{"formula": "O₃RuY", "sg": "Pnma", "case": "Siᵢ", "xc": "DFT (r2SCAN)", "relaxation volume Ω_rel of an interstitial silicon atom [Å^3]": 13.1, "Δμ_tot of the cell upon incorporation of a single Si atom [Bohr magnetons]": 0.00}
{"formula": "GeLa₅Sn₂", "sg": "Pbam", "xc": "r²SCAN+rVV10", "bulk modulus K [GPa]": 50}
{"formula": "Al₂Se₆Zn₃", "sg": "C2", "xc": "hybrid DFT (HSE06)", "calculated band-gap energy [eV]": 2.98}
{"formula": "Pd₅SeZn", "sg": "P4/mmm", "xc": "DFT (r2SCAN)", "volume per atom [Å3/atom]": 15.7}